Calculated properties

RPBE//r2SCAN+rVV10 gives the reaction GeH4(g) + Cl* → H* + GeH3Cl(g) (exchange with a surface group; the two bonds swap partners) at a surface Si atom that is rebonded to a step on Si(001)-(2×1):Cl with rebonded SB steps (lateral cell area of 4.73 nm²) (remark: not checked against measurements) a transition-state energy relative to the adsorbed state of 1.87 eV, an energy of the transition state above the separated reactants of 2.13 eV, an Eb,rev referenced to the adsorbed products of 1.27 eV and a ΔE‡_overall, largest rise from any state to a subsequent one, desorption step included of 2.13 eV.
HSE06-D3(BJ)//r2SCAN+rVV10 with a ωB97M-V cluster correction predicts that the etch step (*O)2SiF2 + CH2F2(g) → (*O)SiF3 + *OCH2F (CH2F2 breaking the Si-O back bond; once the site has reacted with 1 HF) on hydroxylated (101) face of α-cristobalite (SiO₂) bearing 4.9 Q³ silanols per nm² (1.63 nm² slab model) (remark: r2SCAN+rVV10 missed its lab check on barriers) has an intrinsic activation barrier (referenced to the adsorbed reactants) of 2.46 eV, a ΔETS vs. isolated reactants of 2.14 eV, a reverse barrier height of 2.20 eV and a largest energy rise from any state to a later one on the reaction profile (overall barrier) of 2.46 eV.
HSE06-D3(BJ)//r2SCAN+rVV10 predicts that the reaction C3H7Cl2Si* + H2 → C3H8Cl2Si + H* at a full inhibitor layer of trichloro(propyl)silane (bound by Si(nPr)Cl3 + H* → SiC3H7Cl2* + HCl; 2.6 per nm²) on amorphous Si₃N₄ with surface densities of 4.3 NH₂ and 4.3 NH per nm² (slab cell with a surface area of 1.16 nm²) (remark: r2SCAN+rVV10 missed its lab check on layers' densities and losses; a higher saddle may lie on the way; its edge-sharing tetrahedra may be unusually reactive; one patch of a glass that a learned potential made; the slab has a lower form) has a ΔE‡ (from the adsorbed state) of 2.02 eV and a saddle-point energy relative to the isolated reactants of 1.95 eV.
optB88-vdW//r2SCAN+rVV10 predicts that the reaction MeSH → SMe* + H* (by S-H scission, with the H going to the surface's N; MeSH = methanethiol) on bare TiN(100) slab (slab cell with a surface area of 1.16 nm²) (remark: r2SCAN+rVV10 missed its lab check on barriers) has a ΔE‡ (from the adsorbed state) of 0.37 eV and a saddle-point energy relative to the isolated reactants of -0.41 eV.